r2SCAN meta-GGA gives a MgPdAgGa(110) slab (F-43m) (top layer MgPdAgGa, then MgPdAgGa) a surface energy of 0.97 J/m².